| crystal | space group | system | method | calculated widest gap near the Fermi level [eV] | calculated gap between filled and empty levels [eV] |
|---|---|---|---|---|---|
| rhombohedral PtN₂O₂ | R3̄m | - | LDA | 1.567 | 1.567 |
| tetragonal KBrF₄ (potassium tetrafluorobromate) | I4/mcm | - | evGW0@r2SCAN | 8.293 | 8.293 |
| Pt2SSe3 | - | Sb substituting for Se (site 5 of 6) in a sheet, 16.7% Sb | HSE06 | 1.182 | 0.000 |
| rhombohedral Mg₂Zn₅S₇ | R3m | - | HISS+SOC | 4.007 | 4.007 |